DFT results

We ran HSE on an Al atom (bonded to 1 Ga at 2.39 Å and 3 As at 2.46 to 2.47 Å; bonded to the added Ga; 3.5 Å into the Al0.25Ga0.75As from the interface) at Ga on As's site (charge -2; 5.0 Å into the Al0.25Ga0.75As from the interface) in a stack of pseudomorphic Al0.25Ga0.75As on GaAs(001) (remark: one small model of the interface; the alloy is an ordered stand-in) and found that its IAO partial charge on Al in the ground state is 0.22 e.
We ran HSE on an Al atom (bonded to 3 O at 1.86 to 1.89 Å and 1 Zr at 3.15 Å; 1.7 Å from the defect's centre; 1.6 Å into the amorphous Al2O3 from the interface) at an O vacancy (charge 0; 0.1 Å into the amorphous Al2O3 from the interface) in a stack of amorphous ZrO2 on amorphous Al2O3 (remark: one small model of the interface) and found that its IAO partial charge on Al in the ground state is 0.70 e.